Calculated properties

Task: estimate the r2SCAN meta-GGA result for WTeO6 (P21).
Answer: electron effective mass 0.54 electron masses

Q: What does revPBE give for Li2SO4 (Cmcm)?
A: The electron effective mass is 0.67 electron masses.

As measured, Si3N4 (amorphous) has an electron mass of 0.5 m_e (film, approximate value).
Task: estimate the DFT (PBE) result for beta-Si3N4 (P63/m) (+4.5% shear strain between [1-100] and [11-20]).
Answer: electron effective mass 0.50 electron masses

Q: What does DFT (PBEsol) give for Sr2LaRuO6 (R-3) (remark: doubtful: the gap is so narrow that the bands may be inverted)?
A: The electron effective mass is 0.79 electron masses.

Q: What does DFT (PBEsol) give for WMoO6 (P4cc) (+0.5% (001) biaxial strain) (remark: doubtful: the result may have an error that comes from the set-up or the analysis)?
A: The electron effective mass is 0.24 electron masses.

Q: What does GLLB-SC give for a 2D slab of In2ClBr (in-plane εxx = εyy = +3%)?
A: The electron effective mass is 0.37 electron masses.

Q: What does GFN1-xTB (tight binding) give for ZrSi4C5 (Imm2)?
A: The electron effective mass is 1.20 electron masses.

Task: estimate the DFT-LDA result for In3AlN4 (P3m1) (remark: doubtful: the gap is so narrow that the bands may be inverted).
Answer: electron effective mass 0.05 electron masses

Q: What does rSCAN give for Tl2CO3 (P63/mcm)?
A: The electron effective mass is 0.36 electron masses.

Task: estimate the DFT-LDA result for La2ZnTiO6 (R-3) (remark: doubtful).
Answer: electron effective mass 1.78 electron masses

Task: estimate the DFT (PBE) result for Pb2SeTe (P4/mmm) (+1.5% strain along [110], no Poisson relaxation) (remark: doubtful: the gap is so narrow that the bands may be inverted).
Answer: electron effective mass 0.14 electron masses

Q: What does WC give for ScLuO3 (P3m1)?
A: The electron effective mass is 0.98 electron masses.

Q: What does PBE+D3(BJ) give for Al2SeS (R3m)?
A: The electron effective mass is 0.49 electron masses.

Task: estimate the DFT (PBEsol) result for CdHgZn2S4 (P3m1) (P3m1-ordered, unlike-pair fraction 30%).
Answer: electron effective mass 0.10 electron masses

Q: What does DFT (PBE) give for InGa2PAs2 (Imm2) ((001) in-plane biaxial strain of -3%, no out-of-plane cell relaxation)?
A: The electron effective mass is 0.06 electron masses.

Task: estimate the DFT (PBEsol) result for BaSrSnZrO6 (Pmmm) (remark: doubtful).
Answer: electron effective mass 0.40 electron masses